Mn2ZnC in P6_3/mmc / r2SCAN (remark: the magnetic order is undecided) / magnetic moment 0.0 μB per atom
InTaO in P2_1/m / r2SCAN / formation energy -1.4 eV per atom
Hg3(BH4)2Te2 in P1 / HSE06 / theoretical band gap 3.2 eV
Nb2V5BeSiB4 in P4/mcc / r2SCAN / shear modulus 170 GPa / Young's modulus 412 GPa
MgAlGeN3 in I-42d / r2SCAN / magnetic moment 0.0 μB per atom
Pt3RhO5 in P-3m1 / r2SCAN / volume 12 Å³ per atom
Sc3O4 in P2_1/c / r2SCAN / volume 13 Å³ per atom
Lu2Cr7N9 in C2/m / HSE06 / magnetic moment 0.0 μB per atom
Sr8CoBi3N3 in P4/mmm / r2SCAN+rVV10 / density 5.94 g/cm³ / energy above competing phases 14 meV/atom / cohesive energy 3.83 eV/atom / states at Fermi level 0.09 per eV per atom
In2SnO4 in P4212 / r2SCAN+rVV10 / theoretical band gap 1.2 eV
Ga2GeO5 in Pnnm / r2SCAN / theoretical band gap 2.8 eV
Na2Ni3TiO6 in C2/m / r2SCAN / formation energy -1.9 eV per atom